Simulation summary

1. tetragonal Ag2InAlSe4 (space group #82): r²SCAN and r²SCAN+rVV10 (remark: signs depend on the cell's orientation) ions' part of the Pockels coefficient (r41) -1.37 pm/V, ions' part of the Pockels coefficient (r63) -1.08 pm/V, ions' part of the Pockels coefficient (r51) -0.03 pm/V, ions' part of the Pockels coefficient (r13) -0.09 pm/V
2. Cu2CdSiTeS3 (space group Cm): r²SCAN (remark: signs depend on the cell's orientation) ions' part of the Pockels coefficient (r51) -0.92 pm/V, ions' part of the Pockels coefficient (r13) -0.15 pm/V, ions' part of the Pockels coefficient (r11) -0.47 pm/V, ions' part of the Pockels coefficient (r31) -0.37 pm/V, ions' part of the Pockels coefficient (r53) -0.31 pm/V, ions' part of the Pockels coefficient (r33) 0.45 pm/V
3. tetragonal Ba4PdP2 (space group #122): r²SCAN and r²SCAN+rVV10 (remark: signs depend on the cell's orientation) ions' part of the Pockels coefficient (r63) -0.70 pm/V, ions' part of the Pockels coefficient (r41) 0.59 pm/V
4. tetragonal MgCdGe2P4 (space group #82): r²SCAN (remark: signs depend on the cell's orientation) ions' part of the Pockels coefficient (r63) 0.41 pm/V, ions' part of the Pockels coefficient (r41) 0.31 pm/V, ions' part of the Pockels coefficient (r13) 0.01 pm/V, ions' part of the Pockels coefficient (r51) 0.01 pm/V